HfC [#225], Ni impurity, chemical potentials bounded by the elemental phases or spontaneous vacancy formation, competing compounds not considered by r2SCAN (remark: this method missed its lab check; this route is in doubt) -> Hf-rich equilibrium activation enthalpy of diffusion via V_Hf, with its most stable site as the zero of energy 13.80 eV, equilibrium activation energy Q for diffusion via Hf vacancies in the C-rich limit, measured from its lowest-energy site 9.47 eV